Within PBEsol, Ta3TiW4 (space group P4/mmm) is found to have a formation energy of 0.0 eV per atom.
Within HSE06, PtPdAgZn (space group No. 47) is found to have a computed band gap of 0.0 eV.
Within r2SCAN, Ta2NbMoC3 (space group R3m) is found to have a formation energy of -0.5 eV per atom.
Within GFN1-xTB (tight binding), ordered AlP₀.₅As₀.₅ (space group No. 122) is found to have an elastic constant C44 of 45.86 GPa, a Poisson's ratio (Hill average) of 0.288, a Vickers hardness (empirical estimate) of 5.110 GPa, a longitudinal speed of sound in a polycrystal of 6.065 km/s, a transverse speed of sound in a polycrystal of 3.307 km/s and an elastic Debye temperature of 395.2 K.
GaBiTeSe (space group No. 8) was studied in SG4, where its formation energy equals -0.3 eV per atom.
Within PBEsol, Cs₄BaSr₃As₂Sb₂ (space group No. 42) is found to have a formation energy of -0.8 eV per atom.
Mg₄CdZnO₆ (space group No. 164) was studied in PET-OMat-S (machine-learned potential), where its bulk modulus equals 144 GPa.
Within HSE06, Li₂RhIn (space group No. 216) is found to have a volume of 15 Å³ per atom.
Within MACE-MPA-0 (machine-learned potential), Ba₂NbSnO₆ (space group No. 123) is found to have a formation energy of -2.6 eV per atom.
Within Stillinger-Weber (force field), CdZnSeTe (space group No. 9) is found to have a volume of 28 Å³ per atom.
Within PET-OMAD-S (machine-learned potential), tantalum diarsenide (space group No. 129) is found to have an elastic constant C44 of 64.64 GPa and a Poisson's ratio (Hill average) of 0.363.
Rb2AuCl (space group Cmcm) was studied in HSE06, where its volume equals 38 Å³ per atom.